| Formula | Space group | Case | Method | Result | observed |
|---|---|---|---|---|---|
| KPt2O4 | I4_1/a | - | DFT (r2SCAN) | volumetric mass density 7.83 g cm⁻³; crystal binding energy relative to isolated atoms 4.20 eV atom⁻¹; N(EF) 0.60 per eV per atom | - |
| Na2CoO3 | Cmme | - | DFT (r2SCAN) | volumetric mass density 2.69 g cm⁻³; formation energy ΔEcp relative to the most competing phases 75 meV/atom; crystal binding energy relative to isolated atoms 3.96 eV atom⁻¹ | - |
| MnBrCl2 | Immm | - | r2SCAN+U | volumetric mass density 3.29 g cm⁻³; formation energy ΔEcp relative to the most competing phases 163 meV/atom; N(EF) 0.47 per eV per atom | - |
| NaB6 | Pm-3m | - | r2SCAN+rVV10 | volumetric mass density 2.05 g cm⁻³; crystal binding energy relative to isolated atoms 5.61 eV atom⁻¹; N(EF) 0.15 per eV per atom | NaB6 (phase not stated): density 2.12 g/cm³ (300 K, pycnometric) |
| ThCo2As2 | I4/mmm | - | DFT (r2SCAN) | volumetric mass density 9.97 g cm⁻³; formation energy ΔEcp relative to the most competing phases 63 meV/atom; crystal binding energy relative to isolated atoms 4.94 eV atom⁻¹; N(EF) 0.30 per eV per atom | - |
| LiMnFe2O4 | P1 | - | r2SCAN+U | volumetric mass density 5.05 g cm⁻³ | - |
| LuSCl | Pmmn | - | r2SCAN+rVV10 | volumetric mass density 5.35 g cm⁻³; formation energy ΔEcp relative to the most competing phases -11 meV/atom; crystal binding energy relative to isolated atoms 5.47 eV atom⁻¹ | - |
| KSnAs | P6_3mc | - | DFT-PBE | volumetric mass density 3.90 g cm⁻³; formation energy ΔEcp relative to the most competing phases 19 meV/atom; crystal binding energy relative to isolated atoms 2.72 eV atom⁻¹ | - |
| EuSO4 | P-3m1 | - | DFT (r2SCAN) | volumetric mass density 4.58 g cm⁻³; formation energy ΔEcp relative to the most competing phases 137 meV/atom; crystal binding energy relative to isolated atoms 4.97 eV atom⁻¹ | EuSO4 (BaSO4 type, Pnma): density 5.409 g/cm³ (X-ray diffraction) |
| Bi5Re2O12 | C2/m | - | DFT-PBEsol | volumetric mass density 9.79 g cm⁻³; N(EF) 0.22 per eV per atom | - |
| K2NiF4-type Rb2ZnF4 | I4/mmm | - | DFT-PBE | volumetric mass density 4.18 g cm⁻³; formation energy ΔEcp relative to the most competing phases -13 meV/atom; crystal binding energy relative to isolated atoms 3.62 eV atom⁻¹ | - |
| Fe2Ga5Cl9 | I4mm | - | r2SCAN+rVV10 | volumetric mass density 3.54 g cm⁻³; crystal binding energy relative to isolated atoms 3.20 eV atom⁻¹ | - |
| hexagonal Ge2Sb2Te5 | P-3m1 | - | r2SCAN+rVV10 | volumetric mass density 6.34 g cm⁻³; formation energy ΔEcp relative to the most competing phases 17 meV/atom; crystal binding energy relative to isolated atoms 3.00 eV atom⁻¹ | density 6.35 g/cm³ (trigonal, single crystal, X-ray density) |
| NaSc2TaC2 | P6_3/mmc | without spin polarization | DFT (r2SCAN) | volumetric mass density 5.08 g cm⁻³; crystal binding energy relative to isolated atoms 5.93 eV atom⁻¹; N(EF) 0.53 per eV per atom | - |
| CoTaTe2 | P2_1/c | - | r2SCAN+rVV10 | volumetric mass density 9.00 g cm⁻³; crystal binding energy relative to isolated atoms 4.89 eV atom⁻¹; N(EF) 0.21 per eV per atom | - |
| Pt2ZrAl | Fm-3m | - | DFT (r2SCAN) | volumetric mass density 12.56 g cm⁻³; formation energy ΔEcp relative to the most competing phases 177 meV/atom; N(EF) 0.53 per eV per atom | - |